ReW2S2Se4 (space group P3m1), on the lattice of ReTi2S2Se4 by rev-vdW-DF2 -> density of states N(E) averaged over approximately E_F ± 0.2 eV 0.213 states/eV per atom
LaPtSi₂ (space group Cmcm, orthorhombic) by PBEsol -> density of states N(E) averaged over approximately E_F ± 0.2 eV 0.364 states/eV per atom
hexagonal W₂N₃ by LDA -> density of states N(E) averaged over approximately E_F ± 0.2 eV 0.425 states/eV per atom
Ni₃Te₄ (space group C2/m, monoclinic) by r²SCAN -> density of states N(E) averaged over approximately E_F ± 0.2 eV 0.562 states/eV per atom
PuSb (space group Fm3̄m, cubic), +0.75% biaxial strain in the (001) plane by PBEsol -> density of states N(E) averaged over approximately E_F ± 0.2 eV 4.196 states/eV per atom, average electron speed at the Fermi level 0.670 10⁵ m/s, spin polarization near E_F 97.64 %, maximum site-projected spin moment 5.010 μ_B, elastic strain energy 1.905 meV atom⁻¹, mean in-plane stress (negative in compression) 1.353 GPa; vs expt.: unstrained PuSb (NaCl type, Fm-3m): ordered moment 0.75 μB (for Pu, ferromagnetic phase)
AlTaNi₂ (space group P4/mmm, tetragonal) by optB86b-vdW -> density of states N(E) averaged over approximately E_F ± 0.2 eV 0.679 states/eV per atom
MgHg2SeTe2 (space group Immm), on the lattice of MgCd2SeTe2 by MVS -> density of states N(E) averaged over approximately E_F ± 0.2 eV 0.230 states/eV per atom
Co₂Zn₂CdSn (space group Amm2, orthorhombic), on the lattice of Co2Zn2SnGe by r²SCAN-L -> density of states N(E) averaged over approximately E_F ± 0.2 eV 0.503 states/eV per atom